hexagonal indium nitride, (11$\bar{2}$0) surface, slab thickness = 9.0 Å
functional: r2SCAN
surface energy: 1.53 J/m²

LiBeAs in No. 129, (100) surface, slab thickness = 7.5 Å
functional: PET-MAD-S 1.6+D3(BJ) (machine-learned potential)
surface energy: 0.92 J/m²

CoPdNi in No. 107, (110) surface, slab thickness = 3.7 Å
functional: PBEsol
surface energy: 2.26 J/m²

BaSb2O6 in P-31m, (11-20) surface, 8.1 Å film
functional: MACE-MPA-0 (machine-learned potential)
surface energy: 0.98 J/m²

rutile hafnium oxide, (001) surface, slab thickness = 8.1 Å
functional: PBE
surface energy: 1.98 J/m²

Hg5S3Se2 in R3m, (11-20) surface, 6.4 Å film
functional: PET-OMat-S (machine-learned potential)
surface energy: 0.15 J/m²

molybdenum mononitride in No. 139, (101) surface, slab thickness = 5.5 Å
functional: PBE
surface energy: 1.92 J/m²

D022 titanium trialuminide, (100) surface, slab thickness = 3.8 Å
functional: SevenNet-l3i5 (machine-learned potential)
surface energy: 1.50 J/m²

Sn$_2$CGe in No. 156, (11$\bar{2}$0) surface, slab thickness = 7.9 Å
functional: PET-MAD-S 1.6 (machine-learned potential)
surface energy: 0.53 J/m²

NiZnGaBi in No. 156, (11$\bar{2}$0) surface, slab thickness = 6.1 Å
functional: RPBE
remark: doubtful: it includes the strain energy of another functional's geometry
surface energy: 0.50 J/m²

Mn$_3$Sn in No. 194, (0001) surface, slab thickness = 4.2 Å
functional: PBEsol
surface energy: 1.83 J/m²

B20 chromium monosilicide, (001) surface, slab thickness = 6.8 Å
functional: PBE
remark: doubtful: it includes the strain energy of another functional's geometry
surface energy: 2.18 J/m²

ordered In$_{0.5}$Ga$_{0.5}$As$_{0.5}$Sb$_{0.5}$ in No. 156, (11$\bar{2}$0) surface, slab thickness = 6.5 Å
functional: PW91
remark: doubtful: it includes the strain energy of another functional's geometry
surface energy: 0.33 J/m²

alpha-gallium oxide in No. 167, (0001) surface, slab thickness = 6.7 Å
functional: SevenNet-l3i5 (machine-learned potential)
surface energy: 0.77 J/m²

Hf$_2$CuAl$_3$ in No. 8, (010) surface, slab thickness = 4.3 Å
functional: PBE
remark: doubtful: it includes the strain energy of another functional's geometry
surface energy: 1.61 J/m²

CaTlScN$_2$ in No. 160, (11$\bar{2}$0) surface, slab thickness = 5.1 Å
functional: PBE
remark: doubtful: it includes the strain energy of another functional's geometry
surface energy: 1.23 J/m²

ordered Ga$_{0.25}$Al$_{0.75}$N in No. 156, (11$\bar{2}$0) surface, slab thickness = 6.3 Å
functional: PBEsol
remark: doubtful: it includes the strain energy of another functional's geometry
surface energy: 2.23 J/m²

AuAg$_3$ in No. 194, (0001) surface, slab thickness = 4.7 Å
functional: revPBE
remark: doubtful: it includes the strain energy of another functional's geometry
surface energy: 0.47 J/m²

BeF2 in P6222, (10-11) surface, 6.6 Å film
functional: PBE
remark: doubtful: it includes the strain energy of another functional's geometry
surface energy: 0.65 J/m²

Y$_2$Sc$_2$InN$_5$ in No. 139, (110) surface, slab thickness = 9.5 Å
functional: PBE
surface energy: 0.85 J/m²

GaAlP2 in R3m, (11-20) surface, 7.8 Å film
functional: SevenNet-l3i5+D3(BJ) (machine-learned potential)
surface energy: 1.09 J/m²

ZrTiO4 in Pmma, (100) surface, 7.8 Å film
functional: r²SCAN+rVV10
surface energy: 1.00 J/m²

Zr$_2$OsCu in No. 123, (110) surface, slab thickness = 4.6 Å
functional: PBE
surface energy: 1.54 J/m²

PtCuSn2 in P-3m1, (10-10) surface, 10.6 Å film
functional: PET-MAD-S 1.6 (machine-learned potential)
surface energy: 0.95 J/m²

In$_2$GaAs$_3$ in No. 156, (11$\bar{2}$0) surface, slab thickness = 8.5 Å
functional: LDA
surface energy: 0.62 J/m²

FeNi2 in I4/mmm, (110) surface, 3.6 Å film
functional: AM05
remark: doubtful: it includes the strain energy of another functional's geometry
surface energy: 2.90 J/m²

Ti$_2$BC in No. 11, (100) surface, slab thickness = 13.1 Å
functional: r2SCAN
surface energy: 1.72 J/m²

PtPdSe4 in P21/c, (010) surface, 11.6 Å film
functional: LDA
remark: doubtful: it includes the strain energy of another functional's geometry
surface energy: 0.83 J/m²

CaMnCoP$_2$ in No. 119, (100) surface, slab thickness = 5.7 Å
functional: rev-vdW-DF2
remark: doubtful: it includes the strain energy of another functional's geometry
surface energy: 2.03 J/m²

ordered In$_{0.4}$Ga$_{0.2}$Al$_{0.4}$As in No. 8, (010) surface, slab thickness = 8.3 Å
functional: MACE-MPA-0+D3(BJ) (machine-learned potential)
surface energy: 0.73 J/m²

Na3As-type sodium antimonide, (0001) surface, slab thickness = 4.8 Å
functional: PET-OMat-S (machine-learned potential)
surface energy: 0.26 J/m²

zinc-blende ZnSe in F-43m, (110) surface, 8.0 Å film
functional: PBE+D3
surface energy: 0.58 J/m²
lab value: surface energy 0.6 J/m² ((110) face, fracture energy, fracture experiments)